Formula, Space group, System, Theory, Remark, Result
coherently strained Ti on Au(100), -, 3 ML film, r²SCAN+rVV10, -, work function 4.11 eV; shortest distance from the first layer to substrate Au 2.80 Å; Bader charge per atom of the first layer 0.53 e; magnitude of the top layer's Hirshfeld spin moment per atom 1.09 μB; top layer's d-band centre relative to the Fermi level 1.20 eV
GaAl7N8, "Cm, #8", "Ga-site Ti (Ti_Ga), alloy with an ordered atomic arrangement", DFT-r2SCAN, the spin is unsure, "unpaired electrons (charge +1) 0.0; unpaired electrons (charge 0) 1; unpaired electrons (charge -1) 2; local moment on the Ti atom (charge 0, in its PAW sphere) 0.84 μB; local moment on the Ti atom (charge -1, in its PAW sphere) 1.48 μB"
Si2N2O, "Cmc2_1, #36", "O-site vacancy (V_O), ground-state configuration in each charge state", DFT-r2SCAN, not checked against measurements, transition level above valence band (0/-1) 5.02 eV; pressure coefficient of the transition level's height above the valence band (0/-1) 30 meV/GPa; pressure coefficient of the transition level's depth below the conduction band (0/-1) 36 meV/GPa
"Si3H8/Cu(111), clean surface", -, "molecular adsorption, coverage 1.14 nm⁻²", r²SCAN+rVV10, "partly dissociated, with a bond stretched by over 18%", shortest bond from adsorbate Si to surface Cu 2.28 Å; shortest bond from adsorbate H to surface Cu 1.66 Å; largest change in Si-Si bond length on adsorption 0.476 Å; largest change in Si-H bond length on adsorption 0.154 Å
Mo(110)/a-Al2O3/Mo(110) (+6.2 O/nm²), -, "interstitial N (1.3 Å outside the electrode's outer plane; nearest its centre are N at 0.0 Å, Al at 1.9 Å and Mo at 2.0 Å) in a stack", PBEsol on r²SCAN geometries, "atoms' shifts narrowly missed their lab check; one small model of the interface; the stack has a lower, rebuilt form; includes a wider rearrangement of the stack", "initial-state O 1s binding-energy shift caused by the defect (one atom 2.8 Å from the defect's centre, the higher in value of 2 sorts there) -0.28 eV; initial-state O 1s binding-energy shift caused by the defect (one atom 3.0 Å from the defect's centre) -0.04 eV; initial-state O 1s binding-energy shift caused by the defect (one atom 3.1 Å from the defect's centre, the lower in value of 2 sorts there) -0.60 eV; initial-state O 1s binding-energy shift caused by the defect (mean over 2 atoms 3.1 Å from the defect's centre, the higher in value of 2 sorts there) -0.06 eV; initial-state Mo 3d binding-energy shift caused by the defect (one atom 3.2 Å from the defect's centre) -0.05 eV; initial-state O 1s binding-energy shift caused by the defect (one atom 3.4 Å from the defect's centre) -0.24 eV"
gas-phase reaction Ti(OtBu)4 + H2S → Ti(OtBu)3(SH) + tBuOH, -, -, transition-state theory on ωB97M-V//PBE0-D3(BJ), not checked against measurements; the saddle lies below the separated products; the barrier from the reactants' complex may be much higher, log10 of the rate per molecule in s⁻¹ under 100 Pa of the co-reactant (200 °C) -2.9; log10 of the rate per molecule in s⁻¹ under 100 Pa of the co-reactant (300 °C) -2.1; log10 of the rate per molecule in s⁻¹ under 100 Pa of the co-reactant (400 °C) -1.6
"thermally activated (plasma-free) ALD of TaSi2 on TaSi2(10-12) with Si termination, exposures in the order TaBr5, SiCl4, H2", -, "doses: 10 Pa for 2 s then 100 Pa for 10 s then 100 Pa for 10 s, with 5 s purges", a mean-field microkinetic model on optB88-vdW//rev-vdW-DF2 (worse than guessing on published processes), "this model missed its lab check; some by-products' volatility is assumed; etching; that may be false, as this functional puts deposition too far uphill; the amount may depend on the film's assumed reach", net Si growth per cycle (400 °C) -9.2 atoms/nm²; net Ta growth per cycle (400 °C) -4.6 atoms/nm²
pristine monoclinic HfO2(-111), -, "etch step *HfBr + HBr(g) → *HfBr-Br + H (on 1 O) (HBr splitting its H-Br bond; once the site has reacted with 1 HBr), periodic surface cell, 1.31 nm² in area", RPBE//r²SCAN+rVV10, not checked against measurements, adsorption energy before reaction (negative if bound) -0.18 eV
the reaction Si3H8* + F* → SiH3SiH2SiH2* + HF* on Si-terminated Mo3Si(110), -, -, RPBE//rev-vdW-DF2, not checked against measurements; an adsorbate has partly split, reaction energy (each species adsorbed separately) 0.88 eV
"short-circuited metal-insulator-metal stack (metal: Al(001), insulator: wurtzite AlN(0001))", -, "thickness = 8 cation planes, misfit strain applied to the fcc Al electrodes, abrupt interfaces and a single domain assumed", LDA on r²SCAN+rVV10 geometries, the same calculation in HSE06 missed its lab check; an electrode reconstructed, electron barrier (interface that the polarization points away from) 1.91 eV; electron barrier (interface that the polarization points toward) 1.92 eV; hole barrier (interface that the polarization points away from) 2.41 eV; hole barrier (interface that the polarization points toward) 2.41 eV
hexagonal La2O3, "P-3m1, #164", Na at an interstitial site (Na_i), DFT-r2SCAN, this charge state isn't settled, "distance from the Na atom to its nearest neighbour, O (charge 0) 2.37 Å"
solid Cu2(C10H19N2)2 (C10H19N2 has SMILES CC(C)(C)N=C1CCC(C)(C)[N-]1), -, "crystal of discrete molecules packed in P21/c, 2 f.u. in the primitive cell", rev-vdW-DF2, "this method missed its lab check on differences between like compounds; melting and decomposition are ignored; this method overstates metal-organics' vapor pressures, on average over tenfold; a very soft mode may overstate the entropy and pressure; this functional's sublimation energies depend on the pseudopotentials", log10 of the vapor pressure in Pa (25 °C) -9.1; log10 of the vapor pressure in Pa (200 °C) 0.7; log10 of the vapor pressure in Pa (250 °C) 2.3; log10 of the vapor pressure in Pa (300 °C) 3.6; sublimation temperature at a vapor pressure of 1 Torr 517 K
gas-phase ion-pair formation e⁻ + ZnEt(CF3) → Zn(CF3)⁻ + C2H5⁺ + e⁻, -, -, B2GP-PLYP-D3(BJ)//ωB97X-D3(BJ), not checked against measurements, thermochemical threshold energy at 0 K 9.21 eV
free pair of neutral oxygen and gold atoms, -, "lowest-lying state found, unrestricted orbitals", scalar-relativistic r²SCAN, -, net number of unpaired spins (1.8 Å apart) 1
a-Si3N4 with an areal density of 4.3 per nm² for NH2 and 4.3 per nm² for NH, -, "methoxo(methyl)bis(methylcyclopentadienyl)hafnium adsorbed on a full inhibitor layer of acetylacetone (enol) (bound by Hacac + NH2* → C5H7O2* + NH3; 3.4 per nm²), less one molecule per cell,, 1.16 nm² of surface per supercell", r²SCAN+rVV10, one patch of a glass that a learned potential made; the slab has a lower form, shortest distance from the molecule's H to an inhibitor's O 2.38 Å; height of the precursor's Hf above the undisturbed layer's top heavy atom 1.7 Å; net Bader charge of the adsorbed molecule 0.01 e
benzaldehyde adsorbed on amorphous SiO2 with 4.1 OH per nm², -, "coverage 0.69 per nm², reacted: its O on 1 Si, 1 of its C on 1 O, inserted into a surface bond, and in the surface 1 Si-O bond opened", ωB97M-V//r²SCAN+rVV10, "the same calculation in r2SCAN+rVV10 missed its lab check; one small patch, and a learned potential made the glass; the surface is metastable, as it has a lower form; other products may be lower", reactive adsorption energy from the gas (negative if exothermic) -1.48 eV